Crystal  Space group  Case  Functional  Remark  Result
TiPt2Se3Te3  P3m1  I substituting for Te (site 1 of 3), 1 in 12  vdW-DF-cx  -  near-Fermi-level density of states (DOS, window half-width ≈ 0.4 eV) 0.513 states/eV per atom; degree of spin polarisation around EF 22.33 %; total spin moment per cell 1.354 Bohr magnetons
SnInSe3  P-1  neutral Se monovacancy (VSe) (next to 2 In and 1 Sn), 30-atom cell  r2SCAN  doubtful: the average over energy may be far from the value at the Fermi level itself, and can even change the other way  near-Fermi-level density of states (DOS, window half-width ≈ 0.4 eV) 0.156 states/eV per atom
Ca2Pt3Cu  R-3m  Co substituting for Cu, 1 in 4  PBEsol  -  near-Fermi-level density of states (DOS, window half-width ≈ 0.4 eV) 0.574 states/eV per atom; degree of spin polarisation around EF -11.23 %; total spin moment per cell 2.102 Bohr magnetons; largest on-site spin moment 1.531 Bohr magnetons
MgTa2Pd9  P4/mmm  -  r²SCAN+D3(BJ)  -  near-Fermi-level density of states (DOS, window half-width ≈ 0.4 eV) 0.429 states/eV per atom
YZr3Al8  P3m1  Na substituting for Zr (next to 12 Al, 3 Y and 1 Zr), 1 in 9  HSE06  -  near-Fermi-level density of states (DOS, window half-width ≈ 0.4 eV) 0.261 states/eV per atom
NbTaTi2O8  Cm  Cl substituting for O (ClO) (site 1 of 8), 1 in 32  PBEsol  -  near-Fermi-level density of states (DOS, window half-width ≈ 0.4 eV) 0.438 states/eV per atom
C15 Cr2Ti  -  -  BLYP  -  near-Fermi-level density of states (DOS, window half-width ≈ 0.4 eV) 0.790 states/eV per atom
TaZr7C4N4  Pm  neutral O interstitial (O_i), 32-atom cell  TM  -  near-Fermi-level density of states (DOS, window half-width ≈ 0.4 eV) 0.286 states/eV per atom
Sn2Au4Sb  P21/m  -  HSE06  -  near-Fermi-level density of states (DOS, window half-width ≈ 0.4 eV) 0.362 states/eV per atom
La2Cu2GeSn  P-6m2  Sb substituting for Ge (SbGe), 1 in 4  HSE06  -  near-Fermi-level density of states (DOS, window half-width ≈ 0.4 eV) 0.391 states/eV per atom
CsCl-type ruthenium monoaluminide  -  Pd substituting for Al (PdAl), 1 in 16  HSE06  -  near-Fermi-level density of states (DOS, window half-width ≈ 0.4 eV) 0.575 states/eV per atom
Au6CuAl2  Fmmm  Pb substituting for Al, 1 in 6  SOGGA  -  near-Fermi-level density of states (DOS, window half-width ≈ 0.4 eV) 0.309 states/eV per atom
SnGe11  C222  Ga substituting for Sn (GaSn), 1 in 4  r2SCAN  -  near-Fermi-level density of states (DOS, window half-width ≈ 0.4 eV) 0.103 states/eV per atom
Ti  P6/mmm  La substituting for Ti (14-fold site), 11.1% La  PBEsol  -  near-Fermi-level density of states (DOS, window half-width ≈ 0.4 eV) 1.373 states/eV per atom
Ga3PdCa3Ge2  P31m  neutral Pd-on-Ge antisite defect (PdGe), 54-atom cell  r²SCAN+D3(BJ)-ATM  -  near-Fermi-level density of states (DOS, window half-width ≈ 0.4 eV) 0.317 states/eV per atom
delta-SnAu  P63/mmc  -  SCAN  -  near-Fermi-level density of states (DOS, window half-width ≈ 0.4 eV) 0.316 states/eV per atom